DFT results

| formula | case | method | remark | result |
|---|---|---|---|---|
| F on O's site in amorphous InGaZnO4 (cooled at 3 K/ps) | at an O site originally bonded to Zn at 1.96 Å, Ga at 2.02 Å, In at 2.19 Å, In at 2.26 Å, Fermi level at the conduction band minimum, against ½F2 and ½O2 | HSE06 | a learned potential made the glass; not checked against measurements; one site in one model | charged-state formation energy (q = +1) -0.64 eV |
| zircon (ZrSiO4) | substitutional Gd on the Zr site (GdZr) | r2SCAN with HSE06 band edges + a polaron self-interaction correction | such peaks were too low in GaN; this method missed its lab check on levels | photoluminescence peak energy for radiative recombination of a conduction-band electron with the defect in charge state 0 4.62 eV |
| unsupported 8-cation-layer Hf0.5Zr0.5O2 (101) slab cleaved from the tetragonal P42/nmc phase | indexed on a 3.6 × 3.6 × 5.2 Å cell, Hf and Zr in alternate planes, in-plane lattice relaxed, with areas as cut, bare | r2SCAN+rVV10 | not checked against measurements | eff. coordination no., cation layer 1 from the higher-vacuum-level side 6.5; eff. coordination no., cation layer 2 from the higher-vacuum-level side 7.1; eff. coordination no., cation layer 3 from the higher-vacuum-level side 6.8; eff. coordination no., cation layer 4 from the higher-vacuum-level side 6.7; eff. coordination no., cation layer 5 from the higher-vacuum-level side 6.7; eff. coordination no., cation layer 6 from the higher-vacuum-level side 6.8 |
| amorphous SiO2 bearing 4.1 OH groups per square nanometer | C atom (in a molecule with no bond to the surface; bonded to 2 O and C) of intact adsorbed tBuCOOH, adsorbate coverage of 0.69 per nm² | r2SCAN ΔSCF on r2SCAN+rVV10 geometries | not checked against measurements; one small patch, and a learned potential made the glass; the surface is metastable, as it has a lower form; less sure, as electrons probably drifted into a level that the hole pulls down | core-level C 1s binding-energy shift (relative to C bonded to 2 O and C in gaseous tBuCOOH) 0.13 eV; final-state (screening) part of the C 1s shift (relative to C bonded to 2 O and C in gaseous tBuCOOH) -0.93 eV |